First-principles data

formula	symmetry	theory	formation enthalpy [eV atom⁻¹]	experimental value
Sb2O3	Pnn2	GGA-PBE	-1.17	Sb2O3 (cubic, Fd-3m): formation enthalpy = -708.8 kJ/mol, or -1.469 eV/atom (298 K)
tetragonal Ge₄Li₃Mn₄Ni₄	I-42m, #121	r²SCAN	-0.34	-